Simulation summary

formula & symmetry & functional & lowest optical phonon at the zone centre (negative if imaginary) [cm⁻¹] \\
\hline
ordered Ga$_{0.5}$Al$_{0.5}$AsSb$_{2}$ & Cm & DFT (PBEsol) & 37.70 \\